| crystal | theory | length of the breaking Ti-N bond in the transition state [Å] | magnitude of the imaginary vibrational wavenumber at the saddle point, slab kept rigid [cm^-1] | q_Bader(ads) at the TS [e] | ZPVE correction to the forward barrier height [eV] |
|---|---|---|---|---|---|
| reaction Ti(N(CH3)2)(NH2)(Cp)* → Ti(N(CH3)2)(Cp)* + NH2* on N/Ti-terminated TiN(100) | rev-vdW-DF2 | 3.08 | 96 | -0.42 | -0.03 |